Computed values

crystal, symmetry, functional, result
AgCu5 intermetallic, P-62m, MS2, "near-Fermi-level density of states (DOS, window half-width ≈ 0.2 eV) 0.311 states/eV per atom"
TiCo intermetallic, Pm-3m, LDA (VWN), "near-Fermi-level density of states (DOS, window half-width ≈ 0.2 eV) 1.350 states/eV per atom; average electron speed at the Fermi level 3.284 10⁵ m/s; highest spin magnetic moment among all atomic sites 0.000 μ_B"
LuNiAl2 intermetallic, Cmcm, HLE17, "near-Fermi-level density of states (DOS, window half-width ≈ 0.2 eV) 0.409 states/eV per atom"
Pu3Si2, P4/mbm, N12, "near-Fermi-level density of states (DOS, window half-width ≈ 0.2 eV) 3.493 states/eV per atom; spin polarisation of the electronic states near the Fermi level 75.89 %; highest spin magnetic moment among all atomic sites 5.111 μ_B"
titanium nickel silicide TiNi2Si6, P-3m1, WC, "near-Fermi-level density of states (DOS, window half-width ≈ 0.2 eV) 0.402 states/eV per atom"
Mo3Ru2 intermetallic, R-3m, DFT (LDA), "near-Fermi-level density of states (DOS, window half-width ≈ 0.2 eV) 0.847 states/eV per atom"
ScTa6Nb2 intermetallic, P-3m1, DFT-PBEsol, "near-Fermi-level density of states (DOS, window half-width ≈ 0.2 eV) 1.248 states/eV per atom"
Ti2Co3Al intermetallic, P4/mmm, PBEsol+SOC, "near-Fermi-level density of states (DOS, window half-width ≈ 0.2 eV) 0.738 states/eV per atom; highest spin magnetic moment among all atomic sites 0.918 μ_B; largest orbital moment magnitude on any atom 0.030 μ_B"